{"formula": "monoclinic hafnia", "case": "interstitial Cu atom adjacent to a substitutional In impurity at the Hf site (Cu_i–In_Hf), charge -1, spin 1/2, about C1 symmetry, nucleus: O with 1 Cu at 1.97 Å, 2 Hf at 2.07 to 2.12 Å and 1 In at 2.20 Å, 1.97 Å from the atom with the most spin", "xc": "HSE06", "remark": "this charge is never the stable one", "isotropic ¹⁷O hyperfine coupling a [MHz]": -30.8, "axial ¹⁷O hyperfine coupling b (A∥ = a + 2b) [MHz]": -12.9, "quadrupole coupling eQVzz/h of ¹⁷O [MHz]": -2.28, "field-gradient asymmetry η": 0.30, "net spin on the atom (in its Voronoi cell) [electrons]": 0.076, "net s spin on the atom (in its PAW sphere) [electrons]": 0.004}
{"formula": "α-aluminum oxide", "case": "substitutional Cl impurity at the O site adjacent to a substitutional C impurity at the Al site (ClO–CAl), charge 0, C1 symmetry, local vibrational mode: the highest of 2", "xc": "PBEsol at r²SCAN's lattice", "remark": "its lab check passed, but had no case like this", "harmonic wavenumber [cm-1]": 1051}
{"formula": "an extra Be atom in amorphous TaC", "case": "relaxed from the largest voids, mean over sites", "xc": "r²SCAN", "remark": "this method missed its lab check; a learned potential made the glass; the glass settled further at some sites; single hops understate the barrier to diffusion", "barrier of the easiest single hop [eV]": 0.90, "solution energy at the easiest hop's saddle (against bulk Be) [eV]": 0.41}
{"formula": "baddeleyite (zirconium dioxide)", "case": "interstitial F atom adjacent to a substitutional Si impurity at the Zr site (F_i–Si_Zr), charge -1, C1 symmetry, atom: the defect's F, with 1 Si and 7 O as neighbours", "xc": "r²SCAN", "single-atom (Einstein) wavenumber (stiffest axis, with all other atoms held) [cm-1]": 798, "single-atom (Einstein) wavenumber (middle axis, with all other atoms held) [cm-1]": 360, "single-atom (Einstein) wavenumber (softest axis, with all other atoms held) [cm-1]": 342}
{"formula": "α-quartz SiO2", "sg": "P3221", "case": "Zr on Si's site next to interstitial Li, net spin 0 μB at charge +1 and 1 μB at charge 0", "xc": "r²SCAN + one-dimensional multiphonon theory with HSE06 coupling", "remark": "from an extrapolated curve; near or past the s-wave limit, so it only shows fast capture; depends on where the coupling is taken; such values missed their lab check badly, and real capture can be far faster", "direct multiphonon capture cross-section at 300 K (electron capture at charge +1) [cm²]": 1.4e-12}
{"formula": "W substituting for Cu at the coincidence interface of Al-terminated θ-CuAl2(001) with O-terminated α-quartz SiO2(0001)", "case": "one solute atom per 1.08 nm², matched at 3:5 surface cells, rotated by 15°, SiO2 strained by 3.5% and -0.4%", "xc": "r²SCAN", "remark": "not checked against measurements; an idealized interface, with no sites tried inside the SiO2; the partner has distorted; the conductor would break within itself first; the fracture surfaces are metastable; the bare oxygen-rich face may have a lower form", "free-surface segregation energy from a substitutional site in bulk CuAl2 (negative if bound) (solute on the CuAl2 fracture surface) [eV]": -0.46}
{"formula": "Si (silicon)", "sg": "Fd-3m", "case": "ordered alloy with N on 1 of 16 Si sites, neutral Si15N cell of symmetry R3m, in shear on (111) along [11-2], other stresses relaxed", "xc": "r²SCAN", "remark": "the cell distorts with no load, and only one orientation of that was followed", "volume change (at 15.8% shear strain) [%]": -0.6, "volume change (at 16.2% shear strain) [%]": -0.7}
{"formula": "wurtzite AlN", "sg": "P63mc", "case": "P on N's site, charge +4, atom: N with 1 P at 1.76 Å and 3 Al at 1.87 to 1.98 Å, 1.8 Å from the defect", "xc": "PBEsol ΔSCF on r²SCAN geometries", "remark": "such values missed their lab check; metastable, as the same atoms form a lower defect; an unsure alignment", "core-level N 1s binding-energy shift (relative to the perfect crystal) [eV]": 3.01}
{"formula": "hexagonal NbSi2 (niobium disilicide)", "sg": "P6_222", "case": "Si diffusion via vacancies, self-diffusion, rich limits set by the pure elements or spontaneous vacancies, ignoring other compounds", "xc": "RPBE on r²SCAN geometries", "remark": "the same calculation in r2SCAN missed its lab check; diffusion in real samples may be far faster", "activation energy of diffusion with equilibrium vacancies (Nb-rich) [eV]": 2.14, "activation energy of diffusion with equilibrium vacancies (Si-rich) [eV]": 2.93}
{"formula": "InN (indium nitride)", "case": "substitutional Hf impurity at the In site (HfIn), charge +1, no free-carrier scattering, 1e20 defects/cm³, averaged over directions", "xc": "PBEsol (partly with r²SCAN force constants) + T-matrix and Boltzmann transport", "remark": "the same calculation in r2SCAN missed its lab check on dopants that give free carriers; the defect's scattering is probably a little low; the host's gap nearly or wholly closes in this functional", "lattice thermal conductivity at 200 K [W/(m K)]": 137, "lattice thermal conductivity at 400 K [W/(m K)]": 64.6, "lattice thermal conductivity at 600 K [W/(m K)]": 40.7}
{"formula": "aqueous [Zr(C5HF6O2)(OH)3(H2O)]", "case": "distorted octahedral, singlet, ligand bound by 2 carbonyl O; ligand, in any protonation state: hexafluoroacetylacetonate", "xc": "B3LYP-D4/C-PCM with no outer waters", "highest harmonic wavenumber [cm-1]": 3848}
{"formula": "interstitial O near the interface of SiO2 on Si0.75Ge0.25(110) strained to Si", "case": "0.3 Å into the Si0.75Ge0.25 from interface 1, bonded to 2 Si at charge 0, bonded to 2 Si at charge -2", "xc": "HSE06", "remark": "one site in one model", "net spin moment (charge state 0) [μB]": 0.00, "length of the O atom's shortest bond, to Si (charge state 0) [Å]": 1.616, "intrinsic atomic orbital (IAO) charge of the O atom (charge state 0) [e]": -0.90}